## tetragonal Ti₂Hf₂C₃ [No. 139]
hybrid DFT (HSE06) results
density of states within about 0.2 eV of the Fermi energy: 0.323 states/eV per atom

## cubic Zn₃Mo [No. 221]
r2SCAN+SOC results
density of states within about 0.2 eV of the Fermi energy: 0.214 states/eV per atom

## CaAl [P63/mmc]
DFT-PBEsol results
remark: doubtful
density of states within about 0.2 eV of the Fermi energy: 0.639 states/eV per atom

## orthorhombic IrAgNiCo [No. 25], +1% uniaxial deformation along [010], cell otherwise fixed
DFT-PBEsol results
density of states within about 0.2 eV of the Fermi energy: 1.377 states/eV per atom
⟨v_F⟩: 2.100 10⁵ m/s
spin polarization near E_F: -40.42 %
maximum site-projected spin moment: 1.678 μ_B
ΔE vs. the undeformed cell: 1.363 meV atom⁻¹
uniaxial stress (+ tensile, − compressive): 3.464 GPa

## tetragonal La₂CaGeO [No. 123]
optB88-vdW results
density of states within about 0.2 eV of the Fermi energy: 0.871 states/eV per atom

## tetragonal SnZn₂AuSr [No. 107]
DFT (r2SCAN) results
density of states within about 0.2 eV of the Fermi energy: 0.334 states/eV per atom
polarization-averaged intraband plasma energy: 5.384 eV
intraband plasma energy for polarisation parallel to the basal plane: 4.989 eV
bare c-axis plasma frequency ω_p,c: 6.098 eV
orientationally averaged ρλ figure of merit: 15.72 10⁻¹⁶ Ω m²
(ρλ)_ab: 16.62 10⁻¹⁶ Ω m²

## tetragonal V₃S₂ [No. 139], at 1.5 GPa
DFT (LDA) results
density of states within about 0.2 eV of the Fermi energy: 0.696 states/eV per atom

## tetragonal AlCu₃S₄ [No. 121], uniaxial strain ∥ [001]: +0.75%
hybrid DFT (HSE06) results
density of states within about 0.2 eV of the Fermi energy: 0.578 states/eV per atom
ΔE vs. the undeformed cell: 0.037 meV atom⁻¹
uniaxial stress (+ tensile, − compressive): 0.278 GPa

## tetragonal GaGe₂Sb [No. 122]
DFT (r2SCAN) results
density of states within about 0.2 eV of the Fermi energy: 0.011 states/eV per atom

## orthorhombic Al₂CdBaSi [No. 44]
HSEsol+SOC results
density of states within about 0.2 eV of the Fermi energy: 0.202 states/eV per atom

## orthorhombic CoLaSi₂ [No. 63]
DFT (r2SCAN) results
density of states within about 0.2 eV of the Fermi energy: 0.479 states/eV per atom
spin polarization near E_F: 13.22 %
maximum site-projected spin moment: 0.830 μ_B

## trigonal Ag₂Cu₃Ni [No. 164], uniaxial strain ∥ [0001]: -1%
hybrid DFT (HSE06) results
density of states within about 0.2 eV of the Fermi energy: 0.329 states/eV per atom
ΔE vs. the undeformed cell: 0.772 meV atom⁻¹
uniaxial stress (+ tensile, − compressive): -1.705 GPa

## Ba3LaO4 [I4/mmm]
OFR2 results
density of states within about 0.2 eV of the Fermi energy: 0.241 states/eV per atom

## rhombohedral TaB₂ [No. 166]
r2SCAN-L results
density of states within about 0.2 eV of the Fermi energy: 0.387 states/eV per atom
⟨v_F⟩: 5.881 10⁵ m/s

## L10 IrNb, uniaxial strain ∥ [100]: -1.5%
SCAN results
density of states within about 0.2 eV of the Fermi energy: 0.773 states/eV per atom
⟨v_F⟩: 6.399 10⁵ m/s

## TiNb2Mn3 [P4/mmm]
optB88-vdW results
density of states within about 0.2 eV of the Fermi energy: 0.740 states/eV per atom
maximum site-projected spin moment: 0.001 μ_B

## hexagonal LaBa [No. 187], in the BaSr lattice
DFT (LDA) results
density of states within about 0.2 eV of the Fermi energy: 2.116 states/eV per atom
⟨v_F⟩: 1.923 10⁵ m/s

## monoclinic Al₃CoY₂ [No. 8]
r2SCAN+rVV10 results
density of states within about 0.2 eV of the Fermi energy: 0.747 states/eV per atom

## orthorhombic Al₃Cu₂NiZrY₂ [No. 38]
r2SCAN+rVV10 results
density of states within about 0.2 eV of the Fermi energy: 0.720 states/eV per atom

## orthorhombic Nb₂Zr₂CN₃ [No. 65]
PBEsol+SOC results
density of states within about 0.2 eV of the Fermi energy: 0.349 states/eV per atom

## ScSi2 [P6/mmm], on the lattice of YSi2
PBEsol+U results
density of states within about 0.2 eV of the Fermi energy: 0.665 states/eV per atom
⟨v_F⟩: 5.763 10⁵ m/s

## Ti2Pd2Ni2InAl [P-4m2]
hybrid DFT (HSE06) results
density of states within about 0.2 eV of the Fermi energy: 0.547 states/eV per atom

## trigonal Al₂AgAu₂Mg [No. 164]
DFT-PBEsol results
density of states within about 0.2 eV of the Fermi energy: 0.226 states/eV per atom
polarization-averaged intraband plasma energy: 7.241 eV
intraband plasma energy for polarisation parallel to the basal plane: 7.375 eV
bare c-axis plasma frequency ω_p,c: 6.967 eV
orientationally averaged ρλ figure of merit: 11.31 10⁻¹⁶ Ω m²
(ρλ)_ab: 10.91 10⁻¹⁶ Ω m²

## tetragonal CuCeOS [No. 129]
DFT-PBEsol results
density of states within about 0.2 eV of the Fermi energy: 1.543 states/eV per atom
spin polarization near E_F: 94.99 %
maximum site-projected spin moment: 0.776 μ_B